Calculated properties

According to r2SCAN+rVV10, tetragonal rubidium hexabromotellurate has a volume of 34.1 Å³ per atom.